{"formula": "amorphous indium-zinc oxide (2:1 In:Zn)", "case": "In atom (neighbours O at 2.12, 2.13, 2.15 and 2.18 Å; H at 1.79 Å; nearest metal Zn at 3.09 Å; 1.79 Å from the defect) at an O vacancy holding one H (charge +1; as H on metal; the missing O was bonded to 2 In and 1 Zn; nearest metals Zn at 1.8 Å, In at 2.1 Å, In at 2.6 Å, In at 3.7 Å and Zn at 3.8 Å)", "xc": "r²SCAN", "remark": "not checked against measurements; a learned potential made the glass; includes a lasting rearrangement of the glass; without the cell's charged background, about 0.2 eV higher per unit of positive charge; with the core hole its sign may differ", "initial-state chemical shift of the In 1s binding energy from its mean in the defect-free film [eV]": 0.38, "In 1s binding energy shift in the initial-state approximation, relative to the same atom without the defect [eV]": 0.33}